DFT results

We ran r²SCAN on AuPd3 (Cmmm) and found that its d_max from Au to its first coordination shell is 2.806 Å.
We ran r2SCAN+D3(BJ) on AuCl3 (auric chloride) (P21/c) (+3% (001) biaxial strain) and found that its d_max from Au to its first coordination shell is 2.356 Å and its ε⊥ (normal to the (001) plane) is -3.140 %.